{"compound": "MgZr2", "space_group": "R-3m", "system": "(10-17) surface", "method": "r2SCAN+rVV10", "surface energy σ [J m-2]": 1.66}
{"compound": "BiNiSe(211) surface", "space_group": "P2₁3", "system": "NM calculation", "method": "r2SCAN+rVV10", "surface energy σ [J m-2]": 0.80}
{"compound": "TaSbO₅(110) surface", "space_group": "C2/c", "method": "r2SCAN+rVV10", "surface energy σ [J m-2]": 1.37}
{"compound": "Tl₃VSe₄(221) surface", "space_group": "I-43m", "method": "r2SCAN+rVV10", "remark": "perhaps lowered by a distortion", "surface energy σ [J m-2]": 0.35}
{"compound": "SrRu₂O₆(11-22) surface", "space_group": "P-31m", "method": "DFT-r2SCAN", "surface energy σ [J m-2]": 0.90}
{"compound": "La5Au2", "space_group": "C2/c", "system": "(001) surface", "method": "DFT-r2SCAN", "surface energy σ [J m-2]": 0.84}
{"compound": "Fe₂Ni₉Sb(02-21) surface", "space_group": "P-3m1", "method": "DFT-r2SCAN", "surface energy σ [J m-2]": 1.82}
{"compound": "CaCd2P2", "space_group": "P-3m1", "system": "(10-11) surface", "method": "DFT-r2SCAN", "surface energy σ [J m-2]": 0.54}
{"compound": "Ra₃Al₃N₅(100) surface", "space_group": "C2/c", "method": "DFT-r2SCAN", "surface energy σ [J m-2]": 0.68}
{"compound": "BiSc₂O₂(001) surface", "space_group": "I4/mmm", "method": "DFT-r2SCAN", "surface energy σ [J m-2]": 0.81}
{"compound": "TlBiF₄(100) surface", "space_group": "P2₁/m", "method": "DFT-r2SCAN", "surface energy σ [J m-2]": 0.25}
{"compound": "Sc₃GaS(103) surface", "space_group": "Pnma", "method": "DFT-r2SCAN", "surface energy σ [J m-2]": 1.26}
{"compound": "Sb₂AsTe(0001) surface", "space_group": "P-3m1", "method": "r2SCAN+rVV10", "surface energy σ [J m-2]": 0.17}
{"compound": "In₆Se₇(10-2) surface", "space_group": "P2₁/m", "method": "r2SCAN+rVV10", "surface energy σ [J m-2]": 0.41}
{"compound": "MgGaAlTe₄(211) surface", "space_group": "I-4", "method": "DFT-r2SCAN", "surface energy σ [J m-2]": 0.42}
{"compound": "Li₃ScBi₂(01-12) surface", "space_group": "P-3m1", "method": "DFT-r2SCAN", "surface energy σ [J m-2]": 0.52}